Computed values

* monoclinic HfO2 [P21/c], Os_Hf, charge +1, spin 3/2, about C1 symmetry, nucleus: Hf with 7 O at 2.03 to 2.33 Å, 3.37 Å from the atom with the most spin: PBEsol on HSE06 geometries (remark: hardly checked against measurements for such a metal; the isotropic part lacks core polarization) ¹⁷⁷Hf isotropic hyperfine parameter a_iso 9.05 MHz, axial part (A∥ − A_iso)/2 of the ¹⁷⁷Hf hyperfine tensor 0.61 MHz
* ordered Hf0.5Zr0.5O2 [Pc], nearest-neighbor N_O–Y_Zr pair, polar orthorhombic phase, Hf and Zr in alternate (001) planes, charge +3, spin 1/2, on the O site with 1 Hf and 2 Zr at a mean 2.11 Å, about C1 symmetry, nucleus: Hf with 6 O at 1.98 to 2.24 Å and 1 N at 2.25 Å, 2.25 Å from the atom with the most spin: PBEsol on HSE06 geometries (remark: the isotropic part lacks core polarization) ¹⁷⁷Hf isotropic hyperfine parameter a_iso -8.38 MHz, axial part (A∥ − A_iso)/2 of the ¹⁷⁷Hf hyperfine tensor 5.03 MHz